DFT results

BaLi2SbP (I4mm, no. 107); PET-MAD-S 1.6 (machine-learned potential); energy of formation -0.97 eV per atom
WHf2N3 (Immm, no. 71); HSE06; computed band gap 0.00 eV